Calculations on a (001)-oriented FeB-type MnB surface in Pnma (d_slab = 8.2 Å) with PBE yield an avg. NN distance rNN of 1.935 Å, a geometric slab thickness excluding atomic radii of 6.999 Å and a minimum distance between any two atoms of 1.697 Å. Calculations on a sheet of Sr2CuO2I2 in I4/mmm (2 layers) with PBE+D3(BJ) yield an avg. NN distance rNN of 2.565 Å, a thickness between the outermost atoms of 16.62 Å and a mean interlayer d-spacing of 9.798 Å. Calculations on the (100) surface of YSc2InN4 in I4/mmm (11.6 Å film) with r2SCAN yield an avg. NN distance rNN of 2.261 Å, a geometric slab thickness excluding atomic radii of 9.493 Å and a minimum distance between any two atoms of 2.188 Å. With PBE, we obtain for a (11-20)-oriented HfWC surface in P3m1 (d_slab = 4.7 Å) an avg. NN distance rNN of 2.101 Å, a geometric slab thickness excluding atomic radii of 3.169 Å and a minimum distance between any two atoms of 2.017 Å. With rev-vdW-DF2, we obtain for a 2D form of GeBi2Te4 in R3m (1 layer thick) an avg. NN distance rNN of 3.029 Å, a thickness between the outermost atoms of 11.33 Å and a unit-cell parameter a of 4.306 Å. Calculations on a (010)-oriented marcasite-type OsP2 surface (d_slab = 8.8 Å) with r2SCAN yield an avg. NN distance rNN of 2.245 Å, a geometric slab thickness excluding atomic radii of 7.499 Å and a minimum distance between any two atoms of 2.212 Å. Calculations on a (11-20)-oriented Cu2AlGaO4 surface in P-3m1 (d_slab = 5.9 Å) with PBE yield an avg. NN distance rNN of 1.841 Å, a geometric slab thickness excluding atomic radii of 4.735 Å and a minimum distance between any two atoms of 1.780 Å. With PBE, we obtain for a (100)-oriented In2S2Se surface in C2 (d_slab = 14.8 Å) an avg. NN distance rNN of 2.571 Å, a geometric slab thickness excluding atomic radii of 13.36 Å and a minimum distance between any two atoms of 2.508 Å. Calculations on a 2D form of Ge2CO2 in I-4m2 (1 layer thick) with r2SCAN+D3(BJ) yield an avg. NN distance rNN of 1.830 Å, a thickness between the outermost atoms of 4.144 Å and a unit-cell parameter a of 3.100 Å. Calculations on a (010)-oriented Ta2WCN2 surface in Amm2 (d_slab = 5.8 Å) with PBEsol yield an avg. NN distance rNN of 2.103 Å, a geometric slab thickness excluding atomic radii of 4.246 Å and a minimum distance between any two atoms of 2.038 Å. With PBEsol, we obtain for a (100)-oriented RuB2-type OsB2 surface (d_slab = 4.3 Å) an avg. NN distance rNN of 1.877 Å, a geometric slab thickness excluding atomic radii of 2.756 Å and a minimum distance between any two atoms of 1.722 Å. With PBEsol, we obtain for a (11-20)-oriented NbAlMo surface in P3m1 (d_slab = 9.0 Å) an avg. NN distance rNN of 2.632 Å, a geometric slab thickness excluding atomic radii of 6.723 Å and a minimum distance between any two atoms of 2.571 Å. With PBEsol, we obtain for a (010) film of TaWSi4 (about 8 Å thick ({001} on the underlying tetragonal axes), with Al for the outermost Si) an avg. NN distance rNN of 2.622 Å, a thickness between the outermost atoms of 6.686 Å and a minimum distance d_min from a substitution site to any atom in the rest of the slab of 2.662 Å. With r2SCAN, we obtain for a (0001)-oriented Si3As3N surface in P6_3/m (d_slab = 7.7 Å) an avg. NN distance rNN of 2.031 Å, a geometric slab thickness excluding atomic radii of 6.448 Å and a minimum distance between any two atoms of 1.739 Å. With PBE, we obtain for a (11-20)-oriented AuAg3 surface in R-3m (d_slab = 5.9 Å) an avg. NN distance rNN of 2.815 Å, a geometric slab thickness excluding atomic radii of 4.262 Å and a minimum distance between any two atoms of 2.775 Å. With PBE, we obtain for the (010) surface of MnP-type PdSi in Pnma (3.5 Å film) an avg. NN distance rNN of 2.352 Å, a geometric slab thickness excluding atomic radii of 1.450 Å and a minimum distance between any two atoms of 2.352 Å. With rev-vdW-DF2, we obtain for a slab cut parallel to the (001) plane of SnSe (~12 Å thick, outermost Se replaced by Te) an avg. NN distance rNN of 2.917 Å, a thickness between the outermost atoms of 9.405 Å and a minimum distance d_min from a substitution site to any atom in the rest of the slab of 3.049 Å. With PBEsol, we obtain for a (11-20)-oriented CrSe surface in P6_3/mmc (d_slab = 7.4 Å) (remark: not the ground state) an avg. NN distance rNN of 2.487 Å, a geometric slab thickness excluding atomic radii of 5.781 Å and a minimum distance between any two atoms of 2.461 Å. With PBEsol, we obtain for a (111)-oriented fcc Cu surface (d_slab = 6.2 Å) an avg. NN distance rNN of 2.498 Å, a geometric slab thickness excluding atomic radii of 4.064 Å and a minimum distance between any two atoms of 2.498 Å. With PBEsol, we obtain for a (11-20)-oriented MgCdSe2 surface in R3m (d_slab = 8.5 Å) an avg. NN distance rNN of 2.546 Å, a geometric slab thickness excluding atomic radii of 6.908 Å and a minimum distance between any two atoms of 2.514 Å. Calculations on the (11-20) surface of C2Si in P3m1 (4.4 Å film) with PBE yield an avg. NN distance rNN of 1.646 Å, a geometric slab thickness excluding atomic radii of 3.264 Å and a minimum distance between any two atoms of 1.410 Å. With rev-vdW-DF2, we obtain for a 2D form of hexagonal MoTe2 (1 layer thick) an avg. NN distance rNN of 2.729 Å, a thickness between the outermost atoms of 3.629 Å and a unit-cell parameter a of 3.529 Å. Calculations on a (0001)-oriented ilmenite-type ZnTiO3 surface (d_slab = 18.4 Å) with r2SCAN yield an avg. NN distance rNN of 1.894 Å, a geometric slab thickness excluding atomic radii of 16.55 Å and a minimum distance between any two atoms of 1.852 Å. Calculations on a (001)-oriented AuIn4 surface in Ccce (d_slab = 9.6 Å) with PBEsol yield an avg. NN distance rNN of 2.773 Å, a geometric slab thickness excluding atomic radii of 8.216 Å and a minimum distance between any two atoms of 2.736 Å.